Task: estimate the r²SCAN result for an O atom (bonded to 1 In, 1 Ga and 1 Zn; 3.60 Å from the defect) at an O vacancy (charge +2; the missing O was bonded to 2 In and 1 Ga; nearest metals Ga at 2.0 Å, In at 2.4 Å, In at 2.4 Å, Zn at 3.1 Å and Ga at 3.3 Å) in amorphous 2:1:2 indium-gallium-zinc oxide (remark: not checked against measurements; a learned potential made the glass; without the cell's charged background, about 0.2 eV higher per unit of positive charge; with the core hole its sign may differ).
Answer: O 1s BE shift (initial state only) vs. mean O BE of the defect-free film 0.01 eV and ΔE$_B$(O 1s, initial state) with respect to the same site in the defect-free cell 0.28 eV

Task: estimate the r²SCAN with HSE06 band edges result for H on F's site in orthorhombic YF3 in Pnma (on the 8d site with 3 Y + 8 F neighbours at a mean 2.55 Å, with the pure elements as reservoirs) (remark: not checked against measurements).
Answer: defect formation energy at mid-gap 5.27 eV and most stable charge state with the Fermi level at midgap 0.00 e

Task: estimate the rev-vdW-DF2 result for the band of the symmetric Si-C stretch of CH3 bonded to Si (mixed with the symmetric Si-O stretch of O bonded to two Si; one mode per cell) at the reacting site before the step O-SiMe3* + AlMe2(OiPr) → O-AlMe(OiPr)* + SiMe4 (earlier: SiMe3(NMe2) binds at O-H and loses NMe2 as HNMe2) on (101) surface of α-cristobalite SiO$_2$ with 4.9 Q³ silanols/nm² (slab model with a cell area of 1.6 nm²) (remark: not checked against measurements; less sure, as it couples to atoms that were held).
Answer: IR band intensity per simulation cell (electric field along the surface normal) 4.6 km/mol

Task: estimate the harmonic transition-state theory on RPBE//rev-vdW-DF2 result for the surface reaction MoBr$_4$(a) → MoBr$_3$(a) + Br(a) on the Si termination of tetragonal MoSi$_2$(112) in the presence of 6.5 preadsorbed Br atoms per nm² (periodic surface cell of 1.24 square nanometres) (remark: the surface itself rearranges; the layer has a lower arrangement that the search missed; the saddle has no imaginary mode on a rigid slab; the layer rearranges into a higher form than its reference, and a lower one may exist; getting through the layer probably has a higher barrier; may be too fast, as any rise to the separated fragments isn't counted; the reactant is unbound in this method, so this means little).
Answer: base-10 logarithm of the forward reaction rate constant in s⁻¹ at 200 °C -32.9, base-10 logarithm of the forward reaction rate constant in s⁻¹ at 300 °C -25.4 and base-10 logarithm of the forward reaction rate constant in s⁻¹ at 400 °C -20.1